Calculated properties

β-ZrF4 (100) surface, reaction Zr* + 4 F* + CH3CN(g) → Zr vacancy + ZrF4(CH3CN)(g) at a top Zr atom (originally bonded to 6 F), 1.54 nm² cell by RPBE//r2SCAN+rVV10 (remark: not checked against measurements) -> overall reaction energy per removed atom 0.18 eV
Mg3In (P6_3/mmc), r2SCAN structure by HSE06 -> ⟨vF⟩ 11.1 ×10⁵ m/s
amorphous SiOCN with 11 at.% H (Si40O40N18C10H14 model), one NO molecule, at one cell's bottleneck, in a ring of 9 Si, 2 C, 4 N and 3 O atoms, centred 1.96 Å from the nearest atom of the undisturbed glass, closest contact N to H 2.33 Å by r2SCAN on r2SCAN+rVV10 geometries (remark: not checked against measurements; the glass is a bond-switching model; the search can miss sites where the gas takes an electron or reacts) -> ETS − E_gas for permeation (TS: highest point of the easiest path through the glass, gas: free-gas reference state) 1.01 eV, diffusion barrier (highest point on the lowest-barrier path through the glass, relative to the lowest-energy site) 1.18 eV
amorphous In-Ga-Zn oxide (In:Ga:Zn = 3:1:1), In atom (with a share of the trapped electrons; neighbours O at 2.12, 2.12, 2.23, 2.33 and 2.64 Å; nearest metal In at 2.78 Å; 3.52 Å from the defect) at interstitial H (charge -1; as a hydroxyl; nearest metals Zn at 2.5 Å, Ga at 2.5 Å, Zn at 2.5 Å, In at 2.6 Å and In at 2.8 Å) by r2SCAN ΔSCF (remark: not checked against measurements; a learned potential made the glass; it may ionize in a larger cell; metals trap two of the electrons, and in HSE06 such forms are almost never as stable as charge +1; includes a lasting rearrangement of the glass; without the cell's charged background, about 0.2 eV higher per unit of positive charge) -> In 3d XPS binding energy shift vs. the mean over In atoms in the defect-free film -0.46 eV
Be,O-codoped wurtzite AlN with 8.33% of the cation sites occupied by Be and 8.33% of the anion sites by O, stress-free, one quasi-random Al44Be4N44O4 cell by LDA -> stiffened longitudinal acoustic velocity along c 10.95 km s⁻¹
ZrSiO4 (I4_1/amd), Er substitutional on Zr by HSE06 -> shortest Er–O separation, defect charge +1 2.13 angstrom, off-center displacement of Er (charge state +1) 0.22 angstrom, shortest Er–O separation, defect charge -1 2.23 angstrom, off-center displacement of Er (charge state -1) 0.00 angstrom
c-BN, F interstitial, in the growth that favours it most, with chemical potentials relative to the elements of -3.47 eV for F by r2SCAN with HSE06 band edges (remark: a lower state may be missing; not checked against measurements) -> charge-state +1 formation energy (EF at the VB maximum) 9.33 eV, charge-state 0 formation energy (EF at the VB maximum) 12.17 eV, charge-state -1 formation energy (EF at the VB maximum) 16.01 eV, midgap formation energy 12.17 eV
Ru (0001), bare, reaction [C5H14NSi]* + HfCpCl3 → Cl* + [C5H14NSi]Hf(C5H5)Cl2* (HfCpCl3 = trichloro(cyclopentadienyl)hafnium) at a full inhibitor layer of (dimethylamino)trimethylsilane (bound by SiMe3(NMe2) → SiC5H14N* + ½ H2; 1.9 per nm²), 1.57 nm² cell by rev-vdW-DF2//r2SCAN+rVV10 (remark: not checked against measurements; an unconfirmed saddle) -> ΔETS (vs. separated reactants) 0.81 eV, transition-state energy relative to the adsorbed state 1.26 eV